With r2SCAN+rVV10, against HSE06's band edges, we obtain for interstitial Se in HfSe2 [P-3m1] a donor energy level below the bottom of the conduction band of 1.14 eV and a depth of the defect's deepest level from the nearer band edge of 0.02 eV.